First-principles data

At the HSE06 on r2SCAN geometries level, the 96 O atoms in amorphous InGaZnO₄ (pristine, quenched model 5) (remark: such values missed their lab check; a learned potential made the glass) shows an all-site mean magnitude of C_Q (e²qQ/h) for ¹⁷O of 3.69 MHz, a mean abs(C_Q) of ¹⁷O (43 sites, O–metal CN = 3) of 4.93 MHz and a mean abs(C_Q) of ¹⁷O (53 sites, O–metal CN = 4) of 2.68 MHz.

At the r2SCAN with semicore states level, the 108 O atoms in amorphous In₂O₃ (pristine, quenched model 1) (remark: such values missed their lab check; a learned potential made the glass) shows an all-site mean magnitude of C_Q (e²qQ/h) for ¹⁷O of 3.06 MHz, a mean abs(C_Q) of ¹⁷O (36 sites, O–metal CN = 3) of 4.31 MHz and a mean abs(C_Q) of ¹⁷O (72 sites, O–metal CN = 4) of 2.43 MHz.